DFT results

According to HSE06 ΔSCF on r²SCAN+rVV10 geometries, a Cl atom (bonded to 2 Hf of the surface) of the adsorbed product of the step SiCl4 → SiCl3* + Cl* on bare monoclinic HfO2(-111) (coverage 0.76 per nm²) (remark: its lab check passed, but had no case like this; the product may have lower forms) has a Cl 2p3/2 core ionization energy (relative to the vacuum level of the surface with no adsorbate, calibrated using one experimental peak) of 203.40 eV.